DFT results

surface-fluorinated rutile-type SnO₂(110) with an areal F density of 9.3 nm⁻², reaction Sn* + 4 F* + PEt3(g) → Sn vacancy + SnF4(PEt3)(g) at a top Sn atom (originally bonded to 5 O and 1 F), surface area of 1.29 nm² per cell by ωB97M-V//r2SCAN+rVV10 (remark: not checked against measurements; sensitive to the slab's thickness) => ΔE_rxn per atom removed (overall reaction) 4.45 eV
La₂O₃ in its bulk form [P-3m1], etch reaction 1/2 La2O3(s) + 3 HCl(g) + 2 NH3(g) → LaCl3(NH3)2(g) + 1.5 H2O(g) by HSE06-D3(BJ)//r2SCAN+rVV10 (remark: only r2SCAN+rVV10 has a lab check's verdict) => ΔE_rxn per atom removed (overall reaction) -1.70 eV
(110) facet of MgF₂, reaction Mg* + 2 F* + 2 CH3CN(g) → Mg vacancy + MgF2(CH3CN)2(g) at a top Mg atom (originally bonded to 5 F), surface area of 1.58 nm² per cell by RPBE//r2SCAN+rVV10 (remark: not checked against measurements) => ΔE_rxn per atom removed (overall reaction) 2.98 eV
bulk SnF4 [I4/mmm], etch reaction SnF4(s) + 2 CH3COOH(g) → SnF2(CH3COO)2(g) + 2 HF(g) by ωB97M-V//r2SCAN+rVV10 (remark: only r2SCAN+rVV10 has a lab check's verdict) => ΔE_rxn per atom removed (overall reaction) 1.28 eV